Simulation summary

- LaAg2 in P6/mmm: PBEsol mass density 8.385 g/cm^3, average nearest-neighbour interatomic distance 2.930 angstrom, a-axis lattice constant 4.772 angstrom, unit-cell parameter c 3.561 angstrom, avg. NN distance at the Ag site (3 neighbors) 2.755 angstrom
- InGaAl2O6 in R3: LDA atomic volume 9.4 Å^3/atom
- SrAl2HfO6 in R32, P = 3 GPa: PBEsol volumetric strain -1.552 %
- Ga6PAs5 in Cm: HSE06 calculated direct band gap 1.562 eV